Computed values

a mean-field microkinetic model on rev-vdW-DF2 (worse than guessing on published processes) run on thermal atomic layer deposition of nickel on Ni(111) from Ni(dmap)2, O2 and CH3OH dosed in that order, doses: 10 Pa for 2 s then 100 Pa for 10 s then 100 Pa for 10 s, with 5 s purges, dmap: 1-dimethylamino-2-propoxide (remark: this model missed its lab check; may miss an oxide, with no Hubbard U; the model has no sink for the precursor's carbon, so any that stays limits growth; saturation is unsure, as dense layers rebuild the surface; self-limited growth; growth that counts as self-limited may still rise with the dose) finished: net GPC (Ni, 400 °C) = 27 atoms/nm²